Q: What does r2SCAN give for Ge on Hf's site near the interface of monoclinic HfO2(001) on amorphous SiO2 (0.5 Å into the monoclinic HfO2 from interface 2, at a site bonded to 7 O) (remark: one site in one model; a metastable level in HSE06; the same calculation in HSE06 missed its lab check)?
A: The (0/-1) charge transition level above the VBM of monoclinic HfO₂ is 3.67 eV and the (-1/-2) charge transition level above the VBM of monoclinic HfO₂ is 3.03 eV.